Relaxed structures from a DFT study of these cases:
- a 2-atom Re cluster on bare TaC(100)
- a single Re adatom on bare TaC(100)
- a 3-atom Re cluster on bare TaC(100)
- a 4-atom Re cluster on bare TaC(100)
- a 5-atom Re cluster on bare TaC(100)
- a 6-atom Re cluster on bare TaC(100)

They can include metastable forms and reference structures, such as a clean host or a free molecule. Learned potentials proposed many of the starting structures, and made any amorphous part.

A slab (C52Re4Ta52, net moment 3.2 μB), relaxed in r2SCAN+rVV10 with the first 52 atoms held:
108
Lattice="11.3545 0 0 0 11.3545 0 0 0 25.2" pbc="T T F"
C 0 0 2
Ta 2.184 0.437 2
C 4.367 0.873 2
Ta 6.551 1.31 2
C 8.734 1.747 2
Ta 10.918 2.184 2
C 1.747 2.62 2
Ta 3.93 3.057 2
C 6.114 3.494 2
Ta 8.298 3.93 2
C 10.481 4.367 2
Ta 1.31 4.804 2
C 3.494 5.24 2
Ta 5.677 5.677 2
C 7.861 6.114 2
Ta 10.044 6.551 2
C 0.873 6.987 2
Ta 3.057 7.424 2
C 5.24 7.861 2
Ta 7.424 8.298 2
C 9.608 8.734 2
Ta 0.437 9.171 2
C 2.62 9.608 2
Ta 4.804 10.044 2
C 6.987 10.481 2
Ta 9.171 10.918 2
Ta 0 0 4.227
C 2.184 0.437 4.227
Ta 4.367 0.873 4.227
C 6.551 1.31 4.227
Ta 8.734 1.747 4.227
C 10.918 2.184 4.227
Ta 1.747 2.62 4.227
C 3.93 3.057 4.227
Ta 6.114 3.494 4.227
C 8.298 3.93 4.227
Ta 10.481 4.367 4.227
C 1.31 4.804 4.227
Ta 3.494 5.24 4.227
C 5.677 5.677 4.227
Ta 7.861 6.114 4.227
C 10.044 6.551 4.227
Ta 0.873 6.987 4.227
C 3.057 7.424 4.227
Ta 5.24 7.861 4.227
C 7.424 8.298 4.227
Ta 9.608 8.734 4.227
C 0.437 9.171 4.227
Ta 2.62 9.608 4.227
C 4.804 10.044 4.227
Ta 6.987 10.481 4.227
C 9.171 10.918 4.227
Ta 2.185 0.449 6.402
C 8.734 1.747 6.388
Ta 3.929 3.045 6.402
Ta 1.306 4.79 6.404
Ta 5.691 5.673 6.404
Ta 10.032 6.552 6.402
Ta 3.057 7.424 6.385
Ta 7.436 8.296 6.402
Ta 0.423 9.175 6.404
Ta 4.808 10.058 6.404
C 4.359 0.873 6.493
Ta 6.537 1.312 6.475
Ta 10.932 2.182 6.476
C 1.755 2.621 6.493
C 6.107 3.5 6.486
Ta 8.299 3.944 6.476
C 10.487 4.374 6.486
C 3.496 5.242 6.467
C 7.86 6.122 6.493
C 0.875 6.985 6.467
C 5.239 7.863 6.467
C 9.608 8.726 6.493
C 2.618 9.606 6.467
C 6.981 10.474 6.486
Ta 9.169 10.904 6.475
C 0.007 11.348 6.486
Ta 8.734 1.747 8.506
Ta 3.474 5.261 8.54
Ta 0.894 7.007 8.54
Ta 5.22 7.841 8.54
Ta 2.64 9.587 8.54
Ta 4.328 0.856 8.598
Ta 1.786 2.638 8.598
Ta 6.013 3.562 8.613
Ta 10.55 4.468 8.613
Ta 7.843 6.153 8.598
Ta 9.625 8.695 8.598
Ta 6.919 10.38 8.613
Ta 0.101 11.286 8.613
C 2.191 0.43 8.746
C 6.54 1.311 8.653
C 10.928 2.183 8.653
C 3.923 3.064 8.746
C 8.298 3.941 8.653
C 1.318 4.813 8.737
C 5.668 5.685 8.737
C 10.051 6.558 8.746
C 3.057 7.424 8.713
C 7.417 8.29 8.746
C 0.446 9.163 8.737
C 4.796 10.035 8.737
C 9.17 10.907 8.653
Re 9.07 0.062 10.569
Re 7.049 1.411 10.569
Re 10.419 2.083 10.57
Re 8.398 3.432 10.569

A slab (C52Re4Ta52, net moment 1.7 μB), relaxed in r2SCAN+rVV10 with the first 52 atoms held:
108
Lattice="11.3545 0 0 0 11.3545 0 0 0 25.2" pbc="T T F"
C 0 0 2
Ta 2.184 0.437 2
C 4.367 0.873 2
Ta 6.551 1.31 2
C 8.734 1.747 2
Ta 10.918 2.184 2
C 1.747 2.62 2
Ta 3.93 3.057 2
C 6.114 3.494 2
Ta 8.298 3.93 2
C 10.481 4.367 2
Ta 1.31 4.804 2
C 3.494 5.24 2
Ta 5.677 5.677 2
C 7.861 6.114 2
Ta 10.044 6.551 2
C 0.873 6.987 2
Ta 3.057 7.424 2
C 5.24 7.861 2
Ta 7.424 8.298 2
C 9.608 8.734 2
Ta 0.437 9.171 2
C 2.62 9.608 2
Ta 4.804 10.044 2
C 6.987 10.481 2
Ta 9.171 10.918 2
Ta 0 0 4.227
C 2.184 0.437 4.227
Ta 4.367 0.873 4.227
C 6.551 1.31 4.227
Ta 8.734 1.747 4.227
C 10.918 2.184 4.227
Ta 1.747 2.62 4.227
C 3.93 3.057 4.227
Ta 6.114 3.494 4.227
C 8.298 3.93 4.227
Ta 10.481 4.367 4.227
C 1.31 4.804 4.227
Ta 3.494 5.24 4.227
C 5.677 5.677 4.227
Ta 7.861 6.114 4.227
C 10.044 6.551 4.227
Ta 0.873 6.987 4.227
C 3.057 7.424 4.227
Ta 5.24 7.861 4.227
C 7.424 8.298 4.227
Ta 9.608 8.734 4.227
C 0.437 9.171 4.227
Ta 2.62 9.608 4.227
C 4.804 10.044 4.227
Ta 6.987 10.481 4.227
C 9.171 10.918 4.227
Ta 2.168 0.455 6.394
Ta 6.544 1.31 6.383
Ta 3.914 3.06 6.426
C 10.489 4.377 6.35
Ta 5.686 5.664 6.385
Ta 3.054 7.409 6.405
Ta 7.437 8.266 6.416
Ta 0.429 9.176 6.413
Ta 4.799 10.042 6.394
Ta 9.165 10.909 6.38
C 11.345 0.006 6.5
C 4.357 0.87 6.472
C 8.721 1.735 6.471
Ta 10.909 2.195 6.459
C 1.741 2.616 6.502
C 6.111 3.487 6.502
Ta 8.31 3.932 6.455
Ta 1.338 4.806 6.472
C 3.512 5.241 6.507
C 7.862 6.102 6.5
Ta 10.051 6.575 6.472
C 0.888 7.009 6.481
C 5.246 7.853 6.478
C 9.604 8.745 6.504
C 2.618 9.607 6.471
C 6.981 10.466 6.471
Ta 4.364 0.86 8.543
Ta 10.563 4.479 8.453
Ta 5.232 7.857 8.547
Ta 2.632 9.626 8.544
Ta 6.957 10.435 8.542
Ta 8.64 1.619 8.585
Ta 6.087 3.47 8.575
C 1.344 4.831 8.604
Ta 3.524 5.244 8.62
Ta 7.829 6.126 8.648
C 10.062 6.582 8.605
Ta 9.588 8.75 8.614
Ta 11.348 11.331 8.573
C 2.164 0.438 8.739
C 6.514 1.281 8.71
Ta 1.784 2.597 8.655
C 3.938 3.047 8.743
C 5.691 5.665 8.744
Ta 0.93 7.078 8.652
C 3.072 7.441 8.726
C 7.417 8.291 8.729
C 0.445 9.192 8.739
C 4.795 10.035 8.715
C 9.154 10.887 8.72
C 10.832 2.197 8.842
C 8.338 3.86 8.844
Re 9.787 3.32 10.421
Re 0.878 4.669 10.597
Re 10.097 6.091 10.598
Re 10.625 4.566 12.348

A slab (C52Re4Ta52), relaxed in RPBE with the first 52 atoms held:
108
Lattice="11.3545 0 0 0 11.3545 0 0 0 25.2" pbc="T T F"
C 0 0 2
Ta 2.184 0.437 2
C 4.367 0.873 2
Ta 6.551 1.31 2
C 8.734 1.747 2
Ta 10.918 2.184 2
C 1.747 2.62 2
Ta 3.93 3.057 2
C 6.114 3.494 2
Ta 8.298 3.93 2
C 10.481 4.367 2
Ta 1.31 4.804 2
C 3.494 5.24 2
Ta 5.677 5.677 2
C 7.861 6.114 2
Ta 10.044 6.551 2
C 0.873 6.987 2
Ta 3.057 7.424 2
C 5.24 7.861 2
Ta 7.424 8.298 2
C 9.608 8.734 2
Ta 0.437 9.171 2
C 2.62 9.608 2
Ta 4.804 10.044 2
C 6.987 10.481 2
Ta 9.171 10.918 2
Ta 0 0 4.227
C 2.184 0.437 4.227
Ta 4.367 0.873 4.227
C 6.551 1.31 4.227
Ta 8.734 1.747 4.227
C 10.918 2.184 4.227
Ta 1.747 2.62 4.227
C 3.93 3.057 4.227
Ta 6.114 3.494 4.227
C 8.298 3.93 4.227
Ta 10.481 4.367 4.227
C 1.31 4.804 4.227
Ta 3.494 5.24 4.227
C 5.677 5.677 4.227
Ta 7.861 6.114 4.227
C 10.044 6.551 4.227
Ta 0.873 6.987 4.227
C 3.057 7.424 4.227
Ta 5.24 7.861 4.227
C 7.424 8.298 4.227
Ta 9.608 8.734 4.227
C 0.437 9.171 4.227
Ta 2.62 9.608 4.227
C 4.804 10.044 4.227
Ta 6.987 10.481 4.227
C 9.171 10.918 4.227
Ta 2.185 0.446 6.437
C 8.734 1.747 6.422
Ta 3.929 3.048 6.437
Ta 1.308 4.792 6.441
Ta 5.689 5.675 6.441
Ta 10.035 6.552 6.437
Ta 3.057 7.424 6.417
Ta 7.433 8.296 6.437
Ta 0.425 9.174 6.441
Ta 4.806 10.056 6.441
C 4.36 0.873 6.528
Ta 6.536 1.312 6.498
Ta 10.932 2.182 6.499
C 1.754 2.62 6.528
C 6.109 3.499 6.517
Ta 8.299 3.945 6.498
C 10.487 4.373 6.518
C 3.495 5.242 6.493
C 7.861 6.121 6.528
C 0.875 6.986 6.493
C 5.239 7.862 6.493
C 9.608 8.727 6.527
C 2.619 9.606 6.493
C 6.982 10.476 6.517
Ta 9.169 10.903 6.498
C 0.006 11.349 6.517
Ta 8.734 1.747 8.563
Ta 3.477 5.259 8.596
Ta 0.892 7.004 8.596
Ta 5.222 7.844 8.596
Ta 2.637 9.589 8.596
Ta 4.331 0.859 8.66
C 6.542 1.311 8.712
C 10.926 2.183 8.711
Ta 1.783 2.635 8.66
Ta 6.022 3.559 8.675
C 8.298 3.938 8.712
Ta 10.546 4.459 8.675
Ta 7.846 6.15 8.66
Ta 9.623 8.698 8.66
Ta 6.923 10.389 8.675
C 9.17 10.91 8.712
Ta 0.092 11.29 8.675
C 2.192 0.429 8.818
C 3.922 3.065 8.818
C 1.321 4.814 8.808
C 5.667 5.688 8.808
C 10.052 6.559 8.818
C 3.057 7.424 8.785
C 7.416 8.289 8.818
C 0.447 9.16 8.808
C 4.793 10.034 8.808
Re 9.072 0.056 10.658
Re 7.044 1.41 10.658
Re 10.425 2.084 10.658
Re 8.398 3.437 10.658

A slab (C52Re4Ta52), relaxed in PBEsol with the first 52 atoms held:
108
Lattice="11.3545 0 0 0 11.3545 0 0 0 25.2" pbc="T T F"
C 0 0 2
Ta 2.184 0.437 2
C 4.367 0.873 2
Ta 6.551 1.31 2
C 8.734 1.747 2
Ta 10.918 2.184 2
C 1.747 2.62 2
Ta 3.93 3.057 2
C 6.114 3.494 2
Ta 8.298 3.93 2
C 10.481 4.367 2
Ta 1.31 4.804 2
C 3.494 5.24 2
Ta 5.677 5.677 2
C 7.861 6.114 2
Ta 10.044 6.551 2
C 0.873 6.987 2
Ta 3.057 7.424 2
C 5.24 7.861 2
Ta 7.424 8.298 2
C 9.608 8.734 2
Ta 0.437 9.171 2
C 2.62 9.608 2
Ta 4.804 10.044 2
C 6.987 10.481 2
Ta 9.171 10.918 2
Ta 0 0 4.227
C 2.184 0.437 4.227
Ta 4.367 0.873 4.227
C 6.551 1.31 4.227
Ta 8.734 1.747 4.227
C 10.918 2.184 4.227
Ta 1.747 2.62 4.227
C 3.93 3.057 4.227
Ta 6.114 3.494 4.227
C 8.298 3.93 4.227
Ta 10.481 4.367 4.227
C 1.31 4.804 4.227
Ta 3.494 5.24 4.227
C 5.677 5.677 4.227
Ta 7.861 6.114 4.227
C 10.044 6.551 4.227
Ta 0.873 6.987 4.227
C 3.057 7.424 4.227
Ta 5.24 7.861 4.227
C 7.424 8.298 4.227
Ta 9.608 8.734 4.227
C 0.437 9.171 4.227
Ta 2.62 9.608 4.227
C 4.804 10.044 4.227
Ta 6.987 10.481 4.227
C 9.171 10.918 4.227
Ta 2.186 0.447 6.396
Ta 6.535 1.311 6.447
C 8.734 1.747 6.37
Ta 10.933 2.182 6.447
Ta 3.929 3.047 6.396
Ta 8.299 3.946 6.447
Ta 1.308 4.792 6.399
Ta 5.69 5.675 6.399
Ta 10.034 6.553 6.396
Ta 3.057 7.424 6.379
Ta 7.434 8.296 6.396
Ta 0.424 9.173 6.399
Ta 4.806 10.057 6.399
Ta 9.17 10.903 6.447
C 4.36 0.873 6.48
C 1.754 2.621 6.48
C 6.107 3.5 6.472
C 10.487 4.374 6.472
C 3.496 5.241 6.452
C 7.86 6.121 6.48
C 0.874 6.985 6.452
C 5.24 7.863 6.452
C 9.608 8.727 6.48
C 2.618 9.607 6.452
C 6.981 10.475 6.472
C 0.006 11.348 6.472
Ta 8.734 1.747 8.473
Ta 3.477 5.259 8.52
Ta 0.892 7.004 8.52
Ta 5.222 7.844 8.52
Ta 2.637 9.589 8.52
Ta 4.331 0.859 8.576
C 6.543 1.311 8.63
C 10.926 2.183 8.63
Ta 1.783 2.635 8.576
Ta 6.023 3.557 8.593
C 8.298 3.938 8.63
Ta 10.544 4.458 8.593
Ta 7.846 6.15 8.576
Ta 9.622 8.698 8.576
Ta 6.924 10.39 8.593
C 9.17 10.91 8.63
Ta 0.091 11.291 8.593
C 2.192 0.429 8.725
C 3.922 3.065 8.725
C 1.319 4.813 8.715
C 5.668 5.686 8.715
C 10.052 6.559 8.725
C 3.057 7.424 8.694
C 7.416 8.289 8.725
C 0.446 9.162 8.715
C 4.795 10.035 8.715
Re 9.067 0.073 10.54
Re 7.06 1.414 10.54
Re 10.408 2.08 10.54
Re 8.401 3.421 10.54

A slab (C52Re4Ta52), relaxed in RPBE with the first 52 atoms held:
108
Lattice="11.3545 0 0 0 11.3545 0 0 0 25.2" pbc="T T F"
C 0 0 2
Ta 2.184 0.437 2
C 4.367 0.873 2
Ta 6.551 1.31 2
C 8.734 1.747 2
Ta 10.918 2.184 2
C 1.747 2.62 2
Ta 3.93 3.057 2
C 6.114 3.494 2
Ta 8.298 3.93 2
C 10.481 4.367 2
Ta 1.31 4.804 2
C 3.494 5.24 2
Ta 5.677 5.677 2
C 7.861 6.114 2
Ta 10.044 6.551 2
C 0.873 6.987 2
Ta 3.057 7.424 2
C 5.24 7.861 2
Ta 7.424 8.298 2
C 9.608 8.734 2
Ta 0.437 9.171 2
C 2.62 9.608 2
Ta 4.804 10.044 2
C 6.987 10.481 2
Ta 9.171 10.918 2
Ta 0 0 4.227
C 2.184 0.437 4.227
Ta 4.367 0.873 4.227
C 6.551 1.31 4.227
Ta 8.734 1.747 4.227
C 10.918 2.184 4.227
Ta 1.747 2.62 4.227
C 3.93 3.057 4.227
Ta 6.114 3.494 4.227
C 8.298 3.93 4.227
Ta 10.481 4.367 4.227
C 1.31 4.804 4.227
Ta 3.494 5.24 4.227
C 5.677 5.677 4.227
Ta 7.861 6.114 4.227
C 10.044 6.551 4.227
Ta 0.873 6.987 4.227
C 3.057 7.424 4.227
Ta 5.24 7.861 4.227
C 7.424 8.298 4.227
Ta 9.608 8.734 4.227
C 0.437 9.171 4.227
Ta 2.62 9.608 4.227
C 4.804 10.044 4.227
Ta 6.987 10.481 4.227
C 9.171 10.918 4.227
Ta 2.17 0.454 6.43
Ta 6.545 1.31 6.419
C 10.489 4.377 6.385
Ta 5.688 5.667 6.415
Ta 3.053 7.411 6.438
Ta 7.435 8.27 6.449
Ta 0.43 9.175 6.449
Ta 4.8 10.043 6.427
Ta 9.166 10.914 6.412
C 11.347 0.007 6.526
C 4.359 0.871 6.497
C 8.722 1.737 6.505
Ta 10.909 2.196 6.471
C 1.739 2.616 6.53
Ta 3.913 3.058 6.462
C 6.111 3.487 6.529
Ta 8.311 3.931 6.468
Ta 1.335 4.805 6.506
C 3.512 5.24 6.54
C 7.861 6.102 6.528
Ta 10.048 6.572 6.506
C 0.886 7.007 6.514
C 5.244 7.855 6.505
C 9.603 8.746 6.537
C 2.618 9.608 6.497
C 6.982 10.468 6.498
Ta 10.546 4.457 8.514
Ta 4.365 0.862 8.597
Ta 8.653 1.637 8.644
Ta 6.091 3.472 8.631
Ta 5.235 7.858 8.602
Ta 2.631 9.624 8.598
Ta 6.961 10.441 8.598
Ta 11.347 11.337 8.629
Ta 1.778 2.595 8.716
C 1.336 4.828 8.666
Ta 3.525 5.242 8.679
Ta 7.83 6.121 8.709
C 10.061 6.575 8.665
Ta 0.924 7.069 8.716
Ta 9.588 8.751 8.675
C 2.167 0.433 8.807
C 6.519 1.284 8.777
C 3.939 3.046 8.817
C 5.687 5.666 8.814
C 3.072 7.441 8.796
C 7.418 8.291 8.801
C 0.444 9.195 8.807
C 4.797 10.036 8.783
C 9.156 10.893 8.79
C 10.842 2.195 8.981
C 8.332 3.866 8.979
Re 9.794 3.331 10.553
Re 0.893 4.679 10.686
Re 10.099 6.112 10.685
Re 10.665 4.628 12.482

A slab (C52Re4Ta52), relaxed in PBEsol with the first 52 atoms held:
108
Lattice="11.3545 0 0 0 11.3545 0 0 0 25.2" pbc="T T F"
C 0 0 2
Ta 2.184 0.437 2
C 4.367 0.873 2
Ta 6.551 1.31 2
C 8.734 1.747 2
Ta 10.918 2.184 2
C 1.747 2.62 2
Ta 3.93 3.057 2
C 6.114 3.494 2
Ta 8.298 3.93 2
C 10.481 4.367 2
Ta 1.31 4.804 2
C 3.494 5.24 2
Ta 5.677 5.677 2
C 7.861 6.114 2
Ta 10.044 6.551 2
C 0.873 6.987 2
Ta 3.057 7.424 2
C 5.24 7.861 2
Ta 7.424 8.298 2
C 9.608 8.734 2
Ta 0.437 9.171 2
C 2.62 9.608 2
Ta 4.804 10.044 2
C 6.987 10.481 2
Ta 9.171 10.918 2
Ta 0 0 4.227
C 2.184 0.437 4.227
Ta 4.367 0.873 4.227
C 6.551 1.31 4.227
Ta 8.734 1.747 4.227
C 10.918 2.184 4.227
Ta 1.747 2.62 4.227
C 3.93 3.057 4.227
Ta 6.114 3.494 4.227
C 8.298 3.93 4.227
Ta 10.481 4.367 4.227
C 1.31 4.804 4.227
Ta 3.494 5.24 4.227
C 5.677 5.677 4.227
Ta 7.861 6.114 4.227
C 10.044 6.551 4.227
Ta 0.873 6.987 4.227
C 3.057 7.424 4.227
Ta 5.24 7.861 4.227
C 7.424 8.298 4.227
Ta 9.608 8.734 4.227
C 0.437 9.171 4.227
Ta 2.62 9.608 4.227
C 4.804 10.044 4.227
Ta 6.987 10.481 4.227
C 9.171 10.918 4.227
C 10.491 4.378 6.335
Ta 2.168 0.454 6.391
Ta 6.542 1.309 6.378
Ta 10.91 2.196 6.444
Ta 3.916 3.059 6.414
Ta 8.312 3.932 6.442
Ta 1.341 4.804 6.448
Ta 5.688 5.665 6.381
Ta 10.046 6.576 6.448
Ta 3.054 7.411 6.396
Ta 7.435 8.27 6.405
Ta 0.429 9.177 6.404
Ta 4.799 10.041 6.386
Ta 9.164 10.91 6.374
C 11.344 0.006 6.481
C 4.357 0.869 6.454
C 8.721 1.736 6.455
C 1.743 2.616 6.483
C 6.112 3.487 6.483
C 3.513 5.24 6.49
C 7.861 6.105 6.481
C 0.887 7.009 6.469
C 5.245 7.854 6.46
C 9.602 8.745 6.487
C 2.617 9.607 6.454
C 6.98 10.467 6.453
Ta 10.566 4.485 8.418
Ta 4.363 0.86 8.52
Ta 5.234 7.856 8.524
Ta 2.629 9.624 8.521
Ta 6.958 10.435 8.52
Ta 11.345 11.332 8.55
Ta 8.638 1.616 8.556
Ta 1.785 2.6 8.625
Ta 6.087 3.469 8.551
C 1.345 4.833 8.588
Ta 3.526 5.245 8.59
Ta 7.832 6.128 8.62
C 10.063 6.584 8.586
Ta 0.925 7.072 8.624
Ta 9.588 8.75 8.586
C 2.163 0.436 8.714
C 6.513 1.281 8.688
C 3.938 3.047 8.723
C 5.691 5.665 8.719
C 3.071 7.44 8.707
C 7.418 8.29 8.71
C 0.443 9.193 8.716
C 4.794 10.034 8.691
C 9.154 10.887 8.698
C 10.83 2.207 8.855
C 8.349 3.859 8.858
Re 9.787 3.318 10.386
Re 0.865 4.657 10.566
Re 10.091 6.077 10.565
Re 10.63 4.577 12.317

A slab (C52Re5Ta52, net moment 1.6 μB), relaxed in r2SCAN+rVV10 with the first 52 atoms held:
109
Lattice="11.3545 0 0 0 11.3545 0 0 0 25.2" pbc="T T F"
C 0 0 2
Ta 2.184 0.437 2
C 4.367 0.873 2
Ta 6.551 1.31 2
C 8.734 1.747 2
Ta 10.918 2.184 2
C 1.747 2.62 2
Ta 3.93 3.057 2
C 6.114 3.494 2
Ta 8.298 3.93 2
C 10.481 4.367 2
Ta 1.31 4.804 2
C 3.494 5.24 2
Ta 5.677 5.677 2
C 7.861 6.114 2
Ta 10.044 6.551 2
C 0.873 6.987 2
Ta 3.057 7.424 2
C 5.24 7.861 2
Ta 7.424 8.298 2
C 9.608 8.734 2
Ta 0.437 9.171 2
C 2.62 9.608 2
Ta 4.804 10.044 2
C 6.987 10.481 2
Ta 9.171 10.918 2
Ta 0 0 4.227
C 2.184 0.437 4.227
Ta 4.367 0.873 4.227
C 6.551 1.31 4.227
Ta 8.734 1.747 4.227
C 10.918 2.184 4.227
Ta 1.747 2.62 4.227
C 3.93 3.057 4.227
Ta 6.114 3.494 4.227
C 8.298 3.93 4.227
Ta 10.481 4.367 4.227
C 1.31 4.804 4.227
Ta 3.494 5.24 4.227
C 5.677 5.677 4.227
Ta 7.861 6.114 4.227
C 10.044 6.551 4.227
Ta 0.873 6.987 4.227
C 3.057 7.424 4.227
Ta 5.24 7.861 4.227
C 7.424 8.298 4.227
Ta 9.608 8.734 4.227
C 0.437 9.171 4.227
Ta 2.62 9.608 4.227
C 4.804 10.044 4.227
Ta 6.987 10.481 4.227
C 9.171 10.918 4.227
Ta 2.19 0.458 6.394
Ta 10.917 2.189 6.399
C 6.114 3.484 6.386
Ta 1.312 4.792 6.399
Ta 10.033 6.543 6.389
Ta 3.079 7.413 6.388
Ta 0.424 9.172 6.386
Ta 4.829 10.039 6.405
Ta 9.145 10.915 6.414
C 11.351 -0.001 6.467
C 4.36 0.866 6.498
Ta 6.548 1.287 6.492
C 8.739 1.734 6.493
C 1.737 2.622 6.498
Ta 3.917 3.066 6.49
Ta 8.311 3.924 6.459
C 10.493 4.366 6.496
C 3.486 5.245 6.473
Ta 5.686 5.702 6.45
C 7.874 6.118 6.478
C 0.873 6.988 6.468
C 5.235 7.868 6.488
C 9.608 8.732 6.479
C 2.618 9.612 6.467
C 6.99 10.47 6.516
Ta 7.403 8.29 6.55
Ta 6.109 3.488 8.507
C 5.664 5.647 8.546
Ta 0.857 7 8.537
Ta 2.587 9.597 8.533
Ta 0.015 11.346 8.539
Ta 4.299 0.786 8.63
Ta 8.826 1.687 8.621
Ta 1.713 2.606 8.6
C 8.312 3.926 8.649
Ta 10.528 4.375 8.6
Ta 3.389 5.304 8.607
Ta 9.675 8.762 8.559
C 2.175 0.432 8.735
C 6.549 1.292 8.667
C 10.927 2.172 8.745
C 3.924 3.069 8.681
Ta 7.986 6.154 8.681
C 10.084 6.554 8.713
C 3.038 7.438 8.725
Ta 5.182 7.911 8.713
C 7.438 8.304 8.736
C 0.444 9.174 8.721
C 4.768 10.053 8.717
Ta 7.002 10.471 8.652
C 1.304 4.813 8.753
C 9.186 10.911 8.751
Re 5.861 5.416 10.482
Re 6.444 1.844 10.579
Re 4.468 3.245 10.588
Re 7.77 3.891 10.57
Re 6.95 7.687 10.581

A slab (C52Re5Ta52, net moment 2.4 μB), relaxed in r2SCAN+rVV10 with the first 52 atoms held:
109
Lattice="11.3545 0 0 0 11.3545 0 0 0 25.2" pbc="T T F"
C 0 0 2
Ta 2.184 0.437 2
C 4.367 0.873 2
Ta 6.551 1.31 2
C 8.734 1.747 2
Ta 10.918 2.184 2
C 1.747 2.62 2
Ta 3.93 3.057 2
C 6.114 3.494 2
Ta 8.298 3.93 2
C 10.481 4.367 2
Ta 1.31 4.804 2
C 3.494 5.24 2
Ta 5.677 5.677 2
C 7.861 6.114 2
Ta 10.044 6.551 2
C 0.873 6.987 2
Ta 3.057 7.424 2
C 5.24 7.861 2
Ta 7.424 8.298 2
C 9.608 8.734 2
Ta 0.437 9.171 2
C 2.62 9.608 2
Ta 4.804 10.044 2
C 6.987 10.481 2
Ta 9.171 10.918 2
Ta 0 0 4.227
C 2.184 0.437 4.227
Ta 4.367 0.873 4.227
C 6.551 1.31 4.227
Ta 8.734 1.747 4.227
C 10.918 2.184 4.227
Ta 1.747 2.62 4.227
C 3.93 3.057 4.227
Ta 6.114 3.494 4.227
C 8.298 3.93 4.227
Ta 10.481 4.367 4.227
C 1.31 4.804 4.227
Ta 3.494 5.24 4.227
C 5.677 5.677 4.227
Ta 7.861 6.114 4.227
C 10.044 6.551 4.227
Ta 0.873 6.987 4.227
C 3.057 7.424 4.227
Ta 5.24 7.861 4.227
C 7.424 8.298 4.227
Ta 9.608 8.734 4.227
C 0.437 9.171 4.227
Ta 2.62 9.608 4.227
C 4.804 10.044 4.227
Ta 6.987 10.481 4.227
C 9.171 10.918 4.227
C 0 0 6.41
Ta 6.558 1.297 6.395
Ta 3.917 3.033 6.397
Ta 8.321 3.917 6.397
Ta 1.298 4.796 6.395
Ta 5.677 5.677 6.383
Ta 10.057 6.558 6.395
Ta 3.033 7.437 6.397
Ta 7.437 8.321 6.397
Ta 4.796 10.057 6.395
Ta 2.192 0.432 6.515
C 4.376 0.874 6.512
C 8.73 1.753 6.492
Ta 10.923 2.191 6.515
C 1.753 2.624 6.492
C 6.117 3.494 6.472
C 10.48 4.376 6.512
C 3.494 5.237 6.472
C 7.861 6.117 6.472
C 0.874 6.978 6.512
C 5.237 7.861 6.472
C 9.601 8.73 6.492
Ta 0.432 9.162 6.515
C 2.624 9.601 6.492
C 6.978 10.48 6.512
Ta 9.163 10.922 6.515
Ta 6.101 3.508 8.54
Ta 3.508 5.254 8.54
Ta 7.847 6.101 8.54
Ta 5.254 7.846 8.54
Ta 0 0 8.576
C 2.193 0.435 8.618
Ta 4.394 0.888 8.628
C 10.919 2.193 8.618
Ta 10.466 4.394 8.627
Ta 0.888 6.96 8.628
C 0.435 9.161 8.618
Ta 6.96 10.466 8.628
C 9.161 10.919 8.617
C 6.538 1.323 8.734
Ta 8.671 1.789 8.669
Ta 1.789 2.684 8.669
C 3.942 3.073 8.72
C 8.282 3.942 8.72
C 1.323 4.816 8.734
C 5.677 5.677 8.703
C 10.032 6.538 8.734
C 3.073 7.412 8.72
C 7.412 8.282 8.72
Ta 9.565 8.67 8.669
Ta 2.684 9.565 8.669
C 4.816 10.031 8.734
Re 1.782 0.359 10.584
Re 10.995 1.782 10.584
Re 0.359 9.572 10.584
Re 9.572 10.995 10.584
Re 0 0 12.255
